DFT results

NaAsSe$_2$ (R3m)
functional: PET-OMAD-S (machine-learned potential)
G$_H$: 19.46 GPa
E$_{Hill}$: 50.64 GPa
second-order elastic constant C$_{11}$: 77.27 GPa
second-order elastic constant C$_{12}$: 29.85 GPa
second-order elastic constant C$_{13}$: 21.48 GPa
second-order elastic constant C$_{33}$: 81.26 GPa

In$_6$As$_2$Se$_3$S (C2)
functional: PET-MAD-S 1.6 (machine-learned potential)
G$_H$: 29.55 GPa
E$_{Hill}$: 75.56 GPa
highest phonon frequency at q = 0 for the cell used in the calculation: 174.2 cm-1
ν$_H$: 0.279
longitudinal acoustic velocity (polycrystalline average): 3.874 km/s
polycrystalline transverse sound velocity: 2.146 km/s

La$_6$ZnGaIn$_4$ (I4/mmm)
functional: SevenNet-l3i5 (machine-learned potential)
G$_H$: 8.96 GPa
E$_{Hill}$: 25.16 GPa
highest phonon frequency at q = 0 for the cell used in the calculation: 104.7 cm-1
ν$_H$: 0.404
longitudinal acoustic velocity (polycrystalline average): 2.887 km/s
polycrystalline transverse sound velocity: 1.157 km/s

In$_4$AlAs$_5$ (I$\bar{4}$m2)
functional: PET-OMat-S (machine-learned potential)
G$_H$: 27.69 GPa
E$_{Hill}$: 70.46 GPa
second-order elastic constant C$_{11}$: 93.73 GPa
second-order elastic constant C$_{12}$: 21.53 GPa
second-order elastic constant C$_{13}$: 39.51 GPa
second-order elastic constant C$_{33}$: 75.32 GPa

LiBeP (R-3m)
functional: PET-OMAD-S (machine-learned potential)
G$_H$: 55.78 GPa
E$_{Hill}$: 131.2 GPa
second-order elastic constant C$_{11}$: 163.8 GPa
second-order elastic constant C$_{12}$: 33.54 GPa
second-order elastic constant C$_{13}$: 26.11 GPa
second-order elastic constant C$_{33}$: 117.8 GPa

NbCo$_2$B$_4$ (Immm)
functional: PET-OMat-S (machine-learned potential)
G$_H$: 172.9 GPa
E$_{Hill}$: 431.4 GPa
ν$_H$: 0.248
longitudinal acoustic velocity (polycrystalline average): 8.555 km/s
polycrystalline transverse sound velocity: 4.954 km/s
θ$_D$^el: 800.5 K

ZnGePAs (Cc)
functional: PET-OMAD-S+D3(BJ) (machine-learned potential)
G$_H$: 42.46 GPa
E$_{Hill}$: 107.9 GPa
highest phonon frequency at q = 0 for the cell used in the calculation: 384.6 cm-1
ν$_H$: 0.271
longitudinal acoustic velocity (polycrystalline average): 5.213 km/s
polycrystalline transverse sound velocity: 2.921 km/s

ZnHg$_3$S$_3$Se (R3m)
functional: DFT-PBEsol
G$_H$: 17.05 GPa
E$_{Hill}$: 46.72 GPa
second-order elastic constant C$_{11}$: 82.85 GPa
second-order elastic constant C$_{12}$: 44.85 GPa
second-order elastic constant C$_{13}$: 45.04 GPa
second-order elastic constant C$_{33}$: 105.3 GPa

Ca$_2$AgAuO$_4$ (C2/m)
functional: DFT-r2SCAN
G$_H$: 43.14 GPa
E$_{Hill}$: 113.9 GPa
ν$_H$: 0.320
longitudinal acoustic velocity (polycrystalline average): 4.902 km/s
polycrystalline transverse sound velocity: 2.521 km/s

BaRhAsO$_6$ (P312)
functional: SevenNet-0+D3(BJ) (machine-learned potential)
G$_H$: 32.59 GPa
E$_{Hill}$: 87.49 GPa
second-order elastic constant C$_{11}$: 160.4 GPa
second-order elastic constant C$_{12}$: 93.69 GPa
second-order elastic constant C$_{13}$: 58.01 GPa
second-order elastic constant C$_{33}$: 116.4 GPa

AgPS (Pnma)
functional: SevenNet-0 (machine-learned potential)
G$_H$: 7.87 GPa
E$_{Hill}$: 22.00 GPa
ν$_H$: 0.397
longitudinal acoustic velocity (polycrystalline average): 3.268 km/s
polycrystalline transverse sound velocity: 1.349 km/s
θ$_D$^el: 162.5 K

In$_4$P$_2$AsSb (P$\bar{4}$m2)
functional: PET-OMat-S (machine-learned potential)
G$_H$: 24.70 GPa
E$_{Hill}$: 63.19 GPa
second-order elastic constant C$_{11}$: 85.56 GPa
second-order elastic constant C$_{12}$: 19.64 GPa
second-order elastic constant C$_{13}$: 37.53 GPa
second-order elastic constant C$_{33}$: 68.96 GPa

Ca$_3$NbN$_3$ (Cmcm)
functional: PET-OMat-S (machine-learned potential)
G$_H$: 43.40 GPa
E$_{Hill}$: 109.8 GPa
ν$_H$: 0.264
longitudinal acoustic velocity (polycrystalline average): 6.224 km/s
polycrystalline transverse sound velocity: 3.523 km/s
θ$_D$^el: 450.9 K

Zr2Au2GaAl (P-6m2)
functional: MACE-MPA-0 (machine-learned potential)
G$_H$: 61.71 GPa
E$_{Hill}$: 158.8 GPa
second-order elastic constant C$_{11}$: 236.6 GPa
second-order elastic constant C$_{12}$: 102.8 GPa
second-order elastic constant C$_{13}$: 85.89 GPa
second-order elastic constant C$_{33}$: 140.4 GPa

Na$_2$LiTaS$_4$ (P$\bar{4}$2m)
functional: DFT (LDA)
G$_H$: 4.38 GPa
E$_{Hill}$: 11.60 GPa
second-order elastic constant C$_{11}$: 28.22 GPa
second-order elastic constant C$_{12}$: 2.79 GPa
second-order elastic constant C$_{13}$: 2.06 GPa

CdZnGe$_2$Sb$_4$ (I$\bar{4}$)
functional: SevenNet-l3i5 (machine-learned potential)
G$_H$: 10.78 GPa
E$_{Hill}$: 29.40 GPa
second-order elastic constant C$_{11}$: 47.77 GPa
second-order elastic constant C$_{12}$: 31.87 GPa
second-order elastic constant C$_{13}$: 30.11 GPa
second-order elastic constant C$_{33}$: 45.55 GPa

Ge3Se4O2 (P1)
functional: SevenNet-0 (machine-learned potential)
G$_H$: 12.23 GPa
E$_{Hill}$: 31.44 GPa
highest phonon frequency at q = 0 for the cell used in the calculation: 695.3 cm-1
formation energy referenced to the P3121 phases of GeO$_2$ and GeSe$_2$: 95.17 meV per atom
ν$_H$: 0.285
longitudinal acoustic velocity (polycrystalline average): 3.107 km/s

PdAuAg (I4mm)
functional: EAM (force field)
G$_H$: 37.29 GPa
E$_{Hill}$: 103.2 GPa
second-order elastic constant C$_{11}$: 216.4 GPa
second-order elastic constant C$_{12}$: 100.9 GPa
second-order elastic constant C$_{13}$: 131.8 GPa
second-order elastic constant C$_{33}$: 169.4 GPa

CaBiN (Pmmn)
functional: PET-OMAD-S (machine-learned potential)
G$_H$: 25.72 GPa
E$_{Hill}$: 66.35 GPa
ν$_H$: 0.289
longitudinal acoustic velocity (polycrystalline average): 3.534 km/s
polycrystalline transverse sound velocity: 1.923 km/s
θ$_D$^el: 231.8 K

RbInO$_2$ (R$\bar{3}$m)
functional: SevenNet-0 (machine-learned potential)
G$_H$: 38.73 GPa
E$_{Hill}$: 100.4 GPa
second-order elastic constant C$_{11}$: 153.3 GPa
second-order elastic constant C$_{12}$: 69.01 GPa
second-order elastic constant C$_{13}$: 38.26 GPa
second-order elastic constant C$_{33}$: 144.6 GPa

Sr$_2$TlInBr$_2$Cl$_4$ (P1)
functional: MACE-MPA-0 (machine-learned potential)
G$_H$: 6.15 GPa
E$_{Hill}$: 16.29 GPa
highest phonon frequency at q = 0 for the cell used in the calculation: 203.7 cm-1
formation energy referenced to the R3 phases of Sr$_2$TlInBr$_6$ and Sr$_2$TlInCl$_6$: 0.612 meV per atom
ν$_H$: 0.324
longitudinal acoustic velocity (polycrystalline average): 2.565 km/s

In$_2$Al$_2$N$_3$Sb (Cm)
functional: PET-MAD-S 1.6 (machine-learned potential)
G$_H$: 38.70 GPa
E$_{Hill}$: 102.3 GPa
ν$_H$: 0.322
longitudinal acoustic velocity (polycrystalline average): 5.158 km/s
polycrystalline transverse sound velocity: 2.643 km/s
θ$_D$^el: 344.4 K

Zn5CdTe6 (P31m)
functional: bond-order (force field)
G$_H$: 21.44 GPa
E$_{Hill}$: 56.66 GPa
highest phonon frequency at q = 0 for the cell used in the calculation: 240.8 cm-1
formation energy referenced to the P63mc phases of ZnTe and CdTe: 0.090 meV per atom
ν$_H$: 0.322
longitudinal acoustic velocity (polycrystalline average): 3.727 km/s

La2NiCu (Amm2)
functional: MACE-MPA-0 (machine-learned potential)
G$_H$: 13.65 GPa
E$_{Hill}$: 37.19 GPa
ν$_H$: 0.362
longitudinal acoustic velocity (polycrystalline average): 3.027 km/s
polycrystalline transverse sound velocity: 1.407 km/s
θ$_D$^el: 163.3 K

Na$_3$TaSe$_4$ (I$\bar{4}$2m)
functional: DFT-HSE06
G$_H$: 5.28 GPa
E$_{Hill}$: 14.56 GPa
second-order elastic constant C$_{11}$: 27.63 GPa
second-order elastic constant C$_{12}$: 16.34 GPa
second-order elastic constant C$_{13}$: 17.04 GPa
second-order elastic constant C$_{33}$: 24.92 GPa

SrCaW$_2$O$_8$ (I$\bar{4}$)
functional: DFT-PBEsol
G$_H$: 32.50 GPa
E$_{Hill}$: 85.32 GPa
second-order elastic constant C$_{11}$: 130.9 GPa
second-order elastic constant C$_{12}$: 64.00 GPa
second-order elastic constant C$_{13}$: 45.90 GPa

Hf$_3$TeS$_2$H$_3$Br$_3$ (Cm)
functional: MACE-MPA-0+D3(BJ) (machine-learned potential)
G$_H$: 31.64 GPa
E$_{Hill}$: 80.28 GPa
highest phonon frequency at q = 0 for the cell used in the calculation: 1213 cm-1
formation energy referenced to the R3m phases of HfSHBr and HfTeHBr: 7.624 meV per atom
ν$_H$: 0.269

Y$_3$Ag$_2$ (Cmmm)
functional: PET-OMAD-S (machine-learned potential)
G$_H$: 21.18 GPa
E$_{Hill}$: 56.70 GPa
ν$_H$: 0.339
longitudinal acoustic velocity (polycrystalline average): 3.710 km/s
polycrystalline transverse sound velocity: 1.833 km/s
θ$_D$^el: 208.4 K

Al$_4$PAs$_3$ (P$\bar{4}$m2)
functional: GFN1-xTB (tight binding)
G$_H$: 30.09 GPa
E$_{Hill}$: 78.77 GPa
second-order elastic constant C$_{11}$: 116.7 GPa
second-order elastic constant C$_{12}$: 33.25 GPa
second-order elastic constant C$_{13}$: 55.86 GPa
second-order elastic constant C$_{33}$: 94.55 GPa

Mo$_3$Ge$_2$Si$_4$ (C222)
functional: DFT-PBEsol
G$_H$: 143.4 GPa
E$_{Hill}$: 349.4 GPa
ν$_H$: 0.218
longitudinal acoustic velocity (polycrystalline average): 7.373 km/s
polycrystalline transverse sound velocity: 4.428 km/s
θ$_D$^el: 608.6 K

Pb$_2$AlTaO$_6$ (Fm$\bar{3}$m)
functional: MACE-MPA-0 (machine-learned potential)
G$_H$: 80.39 GPa
E$_{Hill}$: 207.7 GPa
second-order elastic constant C$_{11}$: 243.5 GPa
second-order elastic constant C$_{12}$: 127.7 GPa
second-order elastic constant C$_{44}$: 100.2 GPa
highest phonon frequency at q = 0 for the cell used in the calculation: 765.5 cm-1

VMoNi10 (P-1)
functional: MACE-MPA-0 (machine-learned potential)
G$_H$: 90.85 GPa
E$_{Hill}$: 238.3 GPa
highest phonon frequency at q = 0 for the cell used in the calculation: 243.5 cm-1
formation energy referenced to the C2/m phases of VNi$_5$ and MoNi$_5$: 2.525 meV per atom
ν$_H$: 0.312
longitudinal acoustic velocity (polycrystalline average): 6.106 km/s